First-principles data

With rev-vdW-DF2, we obtain for the bond scission of adsorbed CH3C(CH2)CC(CH2)CH3 that gives CH3C(CH)CC(CH2)CH3* and H* on ruthenium (10-11) (remark: not checked against measurements) a reaction energy with each species adsorbed separately of -0.51 eV.
Calculations on the reaction MoH(Cp)* → Mo(Cp)* + H* on Mo(321) with rev-vdW-DF2 (remark: this method puts whole depositions too far uphill) yield a reaction energy with each species adsorbed separately of -0.07 eV.